O at an interstitial site in amorphous In-Ga oxide (In:Ga = 1:1 at. ratio), at a site where it rests at charge 0 as a peroxide ion, with O bonded to Ga at 1.89 Å, In at 2.21 Å, and O bonded to In at 2.15 Å, Ga at 2.27 Å, In at 2.37 Å by HSE06 (relaxed in HSE06) (remark: a learned potential made the glass; not checked against measurements, and a related check on crystals missed; one site in one model) => transition level below conduction band (0/-1) 1.20 eV, transition level below conduction band (-1/-2) 1.30 eV, transition level above valence band (0/-2) 1.36 eV, transition level above valence band (0/-1) 1.41 eV, transition level above valence band (-1/-2) 1.31 eV